Computed values

1. tetragonal CoNi₂Ga (P4/mmm, No. 123), -3% [001] uniaxial strain: rVV10 calculated VBM–CBM gap 0.00 eV
2. trigonal Fe₃Al₂Sn (P-3m1, No. 164): WC density of states within about 0.2 eV of the Fermi energy 1.022 states/eV per atom, spin polarization near the Fermi level -54.74 %, largest local spin magnetic moment μ_spin 0.441 μB